{"formula": "Ca₃Mg₇Pt₄", "sg": "#12", "xc": "r2SCAN meta-GGA", "number of electrons in occupied 5d states per Pt atom": 9.5, "normalized first moment of the occupied Pt 5d projected density of states about EF [eV]": -3.21}
{"formula": "Pt₃Rh₂V₄", "sg": "#12", "xc": "r2SCAN meta-GGA", "number of electrons in occupied 3d states per V atom": 3.8, "normalized first moment of the occupied V 3d projected density of states about EF [eV]": -2.03, "number of electrons in occupied 4d states per Rh atom": 8.3, "normalized first moment of the occupied Rh 4d projected density of states about EF [eV]": -3.15, "number of electrons in occupied 5d states per Pt atom": 8.9, "normalized first moment of the occupied Pt 5d projected density of states about EF [eV]": -4.24}